r2SCAN on r2SCAN+rVV10 geometries run on OH-terminated amorphous Al₂O₃ (7.2 OH nm⁻²), C atom (bonded to 2 H and 2 F) of intact adsorbed CH2F2, coverage 0.90 per nm² (remark: one small patch, and a learned potential made the glass; the surface is metastable, as it has a lower form) finished: Bader charge on C in the ground state = 1.02 e
r2SCAN on r2SCAN+rVV10 geometries run on clean Ru(0001), C atom (in CO; bonded to O, and to 3 Ru of the surface) of the adsorbed product of the step Ru(dmbd)(CO)3 → Ru(dmbd)(CO)2* + CO* (dmbd = 2,3-dimethylbutadiene), coverage 0.99 per nm² (remark: the product may have lower forms) finished: Bader charge on C in the ground state = 0.62 e, Bader charge on C in the core-hole state, including the charge of the hole = -0.07 e, increase in the adsorbate's Bader electron population with the core hole (an overestimate of the charge transfer) = 1.16
r2SCAN on r2SCAN+rVV10 geometries run on a-SiO₂ with CH₃ bonded to surface Si at 4.1 groups/nm², surface C atom (bonded to 3 H, and to C of the adsorbate; 1.7 Å below the adsorbate-free surface's top heavy atom) beside reacted butanal (turned into C5H11O (with CH3 from the slab, on Si)), coverage 0.69 per nm² (remark: one small patch, and a learned potential made the glass; other products may be lower) finished: Bader charge on C in the ground state = -0.01 e, Bader charge on C in the core-hole state, including the charge of the hole = -1.14 e
r2SCAN on r2SCAN+rVV10 geometries run on amorphous InGaZnO4 with 6.9 OH per nm², C atom (in C6H18N3Ti; bonded to 3 H and N; one of 6 alike) of the adsorbed product of the step O-H* + Ti(NMe2)4 → O-Ti(NMe2)3* + HNMe2, coverage 0.86 per nm² (remark: one small patch, and a learned potential made the glass; the surface is metastable, as it has a lower form; the product may have lower forms) finished: Bader charge on C in the ground state = 0.38 e, Bader charge on C in the core-hole state, including the charge of the hole = -0.75 e, increase in the adsorbate's Bader electron population with the core hole (an overestimate of the charge transfer) = 0.15, highest minus lowest initial-state C 1s core-level shift (CLS) among like atoms = 0.48 eV
r2SCAN on r2SCAN+rVV10 geometries run on β-Si₃N₄ (0001) with surface densities of 6.0 nm⁻² for NH₂ and 6.0 nm⁻² for NH, C atom (in C4H13N2Si; bonded to 3 H and N; one of 4 alike) of the adsorbed product of the step N-H* + SiH(NMe2)3 → N-SiH(NMe2)2* + HNMe2, coverage 0.67 per nm² (remark: the product may have lower forms) finished: Bader charge on C in the ground state = 0.41 e, Bader charge on C in the core-hole state, including the charge of the hole = -0.74 e, increase in the adsorbate's Bader electron population with the core hole (an overestimate of the charge transfer) = 0.10, highest minus lowest initial-state C 1s core-level shift (CLS) among like atoms = 0.29 eV
r2SCAN on r2SCAN+rVV10 geometries run on clean monoclinic ZrO₂(1̄11) slab, C atom (bonded to 2 H, N and C; one of 3 alike) of intact adsorbed Hf(NEtMe)4, coverage 0.75 per nm² finished: Bader charge on C in the ground state = 0.41 e, Bader charge on C in the core-hole state, including the charge of the hole = -0.73 e, increase in the adsorbate's Bader electron population with the core hole (an overestimate of the charge transfer) = 0.16, highest minus lowest initial-state C 1s core-level shift (CLS) among like atoms = 0.17 eV
r2SCAN run on 4H-SiC, interstitial F atom neighboring B incorporated on the Si sublattice, 4H polytype, charge 0, on the Si site with 4 C at 1.89 to 1.90 Å, atom: C with 1 F at 1.49 Å and 3 Si at 1.86 to 1.89 Å, 1.5 Å from the defect finished: ground-state Bader charge of C = -1.52 e, shift in the QTAIM atomic charge of C from its value in the defect-free crystal = 1.21 e
r2SCAN on r2SCAN+rVV10 geometries run on bare TiN (100) substrate, C atom (bonded to 2 H, C and Al; one of 2 alike) of intact adsorbed AlEt3, coverage 0.86 per nm² finished: Bader charge on C in the ground state = -0.67 e, highest minus lowest initial-state C 1s core-level shift (CLS) among like atoms = 0.11 eV
r2SCAN on r2SCAN+rVV10 geometries run on OH-terminated amorphous HfO₂ (6.7 OH nm⁻²), C atom (bonded to 2 O and C) of intact adsorbed tBuCOOH, coverage 0.84 per nm² (remark: one small patch, and a learned potential made the glass; at best metastable, as a reacted form is lower; less sure, as electrons probably drifted into a level that the hole pulls down) finished: Bader charge on C in the core-hole state, including the charge of the hole = 0.46 e, increase in the adsorbate's Bader electron population with the core hole (an overestimate of the charge transfer) = 0.30
r2SCAN on r2SCAN+rVV10 geometries run on bare Si(100) in the p(2×2) buckled-dimer reconstruction, C atom (in C4H10Al; bonded to 2 H, C and Al; one of 2 alike) of reacted AlEt3 (split into C4H10Al (on Si) and C2H5 (on Si)), coverage 0.85 per nm² (remark: other products may be lower) finished: Bader charge on C in the ground state = -0.63 e, Bader charge on C in the core-hole state, including the charge of the hole = -1.32 e, increase in the adsorbate's Bader electron population with the core hole (an overestimate of the charge transfer) = 0.26, highest minus lowest initial-state C 1s core-level shift (CLS) among like atoms = 0.08 eV
r2SCAN on r2SCAN+rVV10 geometries run on gaseous triisopropoxyborane (B(OiPr)3), C atom (bonded to 3 H and C; one of 6 alike), isolated molecule finished: Bader charge on C in the ground state = -0.04 e, Bader charge on C in the core-hole state, including the charge of the hole = -1.10 e
r2SCAN on r2SCAN+rVV10 geometries run on bare AlN (101̄0) substrate, C atom (in CF; bonded to F, and to N and Al of the surface) of reacted CF2 (split into CF (on Al and N) and F (on Al)), coverage 1.08 per nm² (remark: other products may be lower; less sure, as electrons probably drifted into a level that the hole pulls down) finished: Bader charge on C in the core-hole state, including the charge of the hole = 0.02 e, increase in the adsorbate's Bader electron population with the core hole (an overestimate of the charge transfer) = 1.44
r2SCAN on r2SCAN+rVV10 geometries run on half-monolayer (2×1) phase of O in triply coordinated sites on Mo(110), C atom (bonded to 2 H and 2 C; 1.9 Å above the adsorbate-free surface's top heavy atom) of intact adsorbed 3-hexyne, coverage 0.89 per nm² (remark: a bond of the surface opens) finished: Bader charge on C in the ground state = 0.06 e, Bader charge on C in the core-hole state, including the charge of the hole = -1.05 e, increase in the adsorbate's Bader electron population with the core hole (an overestimate of the charge transfer) = 0.57
r2SCAN on r2SCAN+rVV10 geometries run on bare RuAl (110) substrate, C atom (bonded to 3 H and C) of intact adsorbed acetic acid, coverage 1.00 per nm² finished: Bader charge on C in the ground state = 0.01 e, Bader charge on C in the core-hole state, including the charge of the hole = -1.11 e, increase in the adsorbate's Bader electron population with the core hole (an overestimate of the charge transfer) = 0.54
r2SCAN on r2SCAN+rVV10 geometries run on bare C54-TiSi2(001), C atom (in C4F3; bonded to F and 2 C) of reacted hexafluorobutadiene (split into C4F3 (on Si and Ti) and 3 × F (on Ti)), coverage 0.64 per nm² (remark: the thin slab distorts; the surface is metastable, as it has a lower form; other products may be lower) finished: Bader charge on C in the ground state = 0.64 e, Bader charge on C in the core-hole state, including the charge of the hole = -0.53 e, increase in the adsorbate's Bader electron population with the core hole (an overestimate of the charge transfer) = 0.86
r2SCAN on r2SCAN+rVV10 geometries run on bare Ir(111), C atom (bonded to 3 H and Pt; C-Pt 2.05 Å) of intact adsorbed Pt(MeCp)Me3, coverage 0.98 per nm² (remark: a charge-transfer final state, so the main line may lie higher) finished: Bader charge on C in the core-hole state, including the charge of the hole = -1.07 e, increase in the adsorbate's Bader electron population with the core hole (an overestimate of the charge transfer) = 0.79
r2SCAN on r2SCAN+rVV10 geometries run on bare CoSi2(111), ending in a Si-Co-Si trilayer, C atom (bonded to 2 H, C and S) of intact adsorbed EtSH, coverage 0.91 per nm² finished: Bader charge on C in the ground state = -0.14 e, Bader charge on C in the core-hole state, including the charge of the hole = -1.08 e, increase in the adsorbate's Bader electron population with the core hole (an overestimate of the charge transfer) = 0.57
r2SCAN on r2SCAN+rVV10 geometries run on clean Rh(111), C atom (in C2H6ClSi; bonded to 3 H and Si; one of 2 alike) of reacted SiMe2Cl2 (split into C2H6ClSi (on Rh) and Cl (on Rh)), coverage 1.01 per nm² (remark: other products may be lower) finished: Bader charge on C in the ground state = -0.75 e, Bader charge on C in the core-hole state, including the charge of the hole = -1.41 e, increase in the adsorbate's Bader electron population with the core hole (an overestimate of the charge transfer) = 0.69, highest minus lowest initial-state C 1s core-level shift (CLS) among like atoms = 0.11 eV
r2SCAN on r2SCAN+rVV10 geometries run on hydroxylated hexagonal La2O3(0001), with 10.0 OH per nm², C atom (in C2H5S; bonded to 3 H and C) of the adsorbed product of the step OH* + EtSH → SEt* + H2O, coverage 0.83 per nm² (remark: one of several forms of this termination; the surface is metastable, as it has a lower form; the product may have lower forms) finished: Bader charge on C in the ground state = 0.04 e
r2SCAN on r2SCAN+rVV10 geometries run on bare Ge(100) in the p(2×2) buckled-dimer reconstruction, C atom (bonded to 3 H and C; one of 2 alike) of intact adsorbed iPrOH, coverage 0.78 per nm² finished: Bader charge on C in the ground state = -0.03 e, Bader charge on C in the core-hole state, including the charge of the hole = -1.13 e, increase in the adsorbate's Bader electron population with the core hole (an overestimate of the charge transfer) = 0.15, highest minus lowest initial-state C 1s core-level shift (CLS) among like atoms = 0.25 eV
r2SCAN on r2SCAN+rVV10 geometries run on hydroxylated rutile SnO2(110), with 4.7 terminal OH and 4.7 bridging OH per nm², C atom (in C3H9Si; bonded to 3 H and Si; one of 3 alike) of the adsorbed product of the step O-H* + SiMe3(NMe2) → O-SiMe3* + HNMe2, coverage 0.78 per nm² (remark: the product may have lower forms) finished: Bader charge on C in the ground state = -0.73 e, Bader charge on C in the core-hole state, including the charge of the hole = -1.39 e, increase in the adsorbate's Bader electron population with the core hole (an overestimate of the charge transfer) = 0.08, highest minus lowest initial-state C 1s core-level shift (CLS) among like atoms = 0.38 eV
r2SCAN run on monoclinic Ga₂O₃, N incorporated on the O sublattice neighboring C incorporated on the O sublattice, charge -1, on the O site with 3 Ga at 1.84 to 1.94 Å, atom: C with 1 N at 1.56 Å and 3 Ga at 1.93 to 1.97 Å, part of the defect finished: ground-state Bader charge of C = -0.84 e
r2SCAN run on amorphous HfO2 between Ti3AlC(001) electrodes, C atom (bonded to 6 Ti at 2.07 to 2.12 Å; 2.0 Å into the electrode from the electrode's outer plane) in a stack (remark: one small model of the interface; the stack's own moments are left out) finished: Bader charge on C in the ground state = -2.32 e
r2SCAN on r2SCAN+rVV10 geometries run on hydroxyl-covered anatase TiO₂(001) with a terminal OH density of 4.7 × 10¹⁴ cm⁻², C atom (in C2H5S; bonded to 3 H and C) of the adsorbed product of the step OH* + EtSH → SEt* + H2O, coverage 0.78 per nm² (remark: the real surface's full reconstruction is left out; the product may have lower forms) finished: Bader charge on C in the ground state = 0.04 e, Bader charge on C in the core-hole state, including the charge of the hole = -1.08 e, increase in the adsorbate's Bader electron population with the core hole (an overestimate of the charge transfer) = 0.19
r2SCAN on r2SCAN+rVV10 geometries run on bare GaN (101̄0) substrate, C atom (in C5H7O2; bonded to O and 2 C; one of 2 alike) of reacted acetylacetone (enol) (split into C5H7O2 (on Ga) and H (on N)), coverage 1.01 per nm² (remark: other products may be lower) finished: Bader charge on C in the ground state = 0.72 e
r2SCAN on r2SCAN+rVV10 geometries run on gaseous tris(acetylacetonato)indium (In(acac)3), C atom (bonded to O and 2 C; one of 6 alike), isolated molecule finished: Bader charge on C in the ground state = 0.77 e, Bader charge on C in the core-hole state, including the charge of the hole = -0.35 e